Compound; Space group; Case; Theory; Result
Pb4Se3Te; #44; (100) slab, 6.2 Å thick; GGA-PBEsol; surface energy γ 0.16 J/m^2
Ba2La4As3N2; I4/mmm; (101) surface, 4.8 Å film; GGA-PBEsol; workfunction 2.09 eV
Rh2Si; Pnma; -; GGA-PBEsol; electronic density of states near the Fermi level (within about 0.4 eV) 0.648 states/eV per atom
AuAl8; I4/mmm; (001) surface, 4.0 Å film; r²SCAN; workfunction 4.43 eV
CoPt2Ni; -; film with its surfaces parallel to the (100) planes, ~9 Å slab cut parallel to {110} of the tetragonal parent structure, with Sn occupying the outermost Pt sites; r²SCAN; calculated E_gap 0.00 eV
BaAu2Sn; R-3m; -; MACE-MPA-0 (machine-learned potential); lowest zone-centre optic mode frequency (negative when imaginary) 45.03 1/cm
double perovskite barium dysprosium niobate; -; -; r²SCAN; "electronic density of states near the Fermi level (within about 0.4 eV) 0.420 states/eV per atom; spin polarization near the Fermi level -100 %; largest atomic spin magnetic moment 4.896 Bohr magnetons"
Ga3Al2P4Sb; #8; -; r²SCAN; "cell parameter a 13.12 angstrom; unit-cell parameter b 3.957 angstrom; unit-cell parameter c 9.690 angstrom"